We ran DFT (r2SCAN) on the (010) surface of Ag2SnTe3 (Fdd2) (13.5 Å film) and found that its EA is 4.68 eV.
We ran DFT-PBEsol on the (101) surface of Mg2GeSe4 (I-42m) (10.5 Å film) and found that its EA is 4.34 eV.
We ran rVV10 on a sheet of TlCl2Br (Cm) (2 layers) (remark: doubtful) and found that its EA is 5.81 eV.
We ran DFT (LDA) on a ScBN2(11-20) slab (P3m1) (9.1 Å thick) and found that its EA is 1.80 eV.
We ran PBEsol+D3 on a Cd2MgS2Te(11-20) slab (P3m1) (4.2 Å thick) and found that its EA is 3.19 eV.
When the (11-20) surface of Sr2Zn2GeSn (P-6m2) (4.5 Å film) is calculated with DFT (LDA), the EA is 3.11 eV.
We ran TASK on a CrCa2N3(100) slab (P-1) (14.1 Å thick) and found that its EA is 0.92 eV.
We ran TM on a ZnBeTe2(110) slab (I-42d) (4.1 Å thick) and found that its EA is 2.90 eV.